{"formula": "vitreous GeSe2", "case": "one NH3 molecule, lowest-energy site in one cell, centered 3.22 Å from the nearest atom of the pristine glass, shortest contact N–Ge 2.15 Å", "xc": "r2SCAN on r2SCAN+rVV10 geometries", "remark": "not checked against measurements; a learned potential made the glass; bonds of the glass change", "E(host + dissolved gas) − E(host) − E(free gas) [eV]": -0.57}